Calculated properties

At the PBEsol level, a (100) slab of monoclinic ordered In₀.₅Ga₀.₂₅Al₀.₂₅Te (C2) (7.0 Å thick film) shows an IP of 5.21 eV.
At the r2SCAN level, a (112̄0) slab of rhombohedral ZnK₄Sb₂ (R3̄m) (5.9 Å thick film) shows an IP of 2.33 eV.
According to PBEsol, the (100) surface of Ga3Al2As5 (I-4m2) (6.0 Å film) has an IP of 5.14 eV.
According to r2SCAN, the (010) surface of YScO4 (Cm) (3.5 Å film) has an IP of 5.09 eV.
At the PBEsol+D3(BJ) level, the (010) surface of Sr2SnO2S2 (C2/m) (9.5 Å film) shows an IP of 3.73 eV.
At the PBEsol level, a (112̄0) slab of rhombohedral Al₃GaBAs₅ (R3m) (3.9 Å thick film) shows an IP of 5.43 eV.
At the WC level, a (112̄0) slab of rhombohedral ordered Mg₀.₂₅Cd₀.₂₅Hg₀.₅Te (R3m) (4.6 Å thick film) shows an IP of 5.30 eV.
At the LDA level, an ultrathin sheet of hexagonal ZnSnSeTe (P6₃mc) (2 monolayers) (remark: doubtful) shows an IP of 6.15 eV.
At the r²SCAN+D3(BJ)-ATM+SOC level, a sheet of NbS2F2 (P-1) (2 layers) shows an IP of 5.67 eV.
According to r2SCAN, the (11-20) surface of CuBiS2 (R-3m) (4.2 Å film) has an IP of 5.31 eV.
At the PBEsol level, a (112̄0) slab of hexagonal YH₂Cl (P6/mmm) (15.2 Å thick film) shows an IP of 4.48 eV.
At the HSEsol+SOC level, the (001) surface of ScBi3S6 (P21/m) (11.0 Å film) shows an IP of 5.17 eV.
At the PBEsol level, a (010) surface slab of GaNaK₂As₂ (about 7 Å thick, with rubidium in place of the outermost potassium) shows an IP of 1.93 eV.
At the r²SCAN+D3(BJ) level, an ultrathin sheet of monoclinic AsP (C2/m) (3 monolayers) shows an IP of 5.27 eV.
According to TASK, a (100) slab of orthorhombic PdRb₂N₂O₄Cl₂ (Cmce) (7.6 Å thick film) has an IP of 5.08 eV.
At the HISS level, a (010) slab of orthorhombic ordered K₀.₆Na₀.₄I (Immm) (13.7 Å thick film) shows an IP of 6.73 eV.